Calculated properties

According to vdW-DF3-opt1, CsBeAs (P-6m2, No. 187) has a theoretical band gap of 0.75 eV. According to DFT-r2SCAN, Cu7In (Fm-3m) has a density of 9.154 g/cm³, a mean distance to the nearest neighbour of 2.618 Å, a lattice constant a of 7.405 Å and a mean distance from the Cu site to its 12 nearest neighbours of 2.618 Å. At the DFT-PBEsol level, CaZn2Ga2N4 (Cm, No. 8) shows a volume of 12.1 Å³ per atom. At the DD-RSH-CAM level, BeAg2SiSe4 (I-4, No. 82) shows a theoretical band gap of 2.83 eV.